SevenNet-0 (machine-learned potential) run on orthorhombic Ta4IrCd3 (Pmmm, orthorhombic) (remark: doubtful: it relaxed to a cell whose proportions differ from the given one's by over 8%) finished: volume = 18 Å³/atom
HSE06 hybrid DFT run on monoclinic CuAg2VS3Se (Cm, monoclinic) finished: volume = 26 Å³/atom